Simulation summary

Crystal; System; Functional; Average N–Al bond length over 4 bonds to the defect N [Å]
alpha-aluminum oxide; N(O)–Vac(O), C1 geometry, q = -1; RPBE at r²SCAN's lattice; 1.855